LaPtSn2 (Immm) by r2SCAN meta-GGA → ρλ along the worst axis 41.1 ×10⁻¹⁶ Ω m²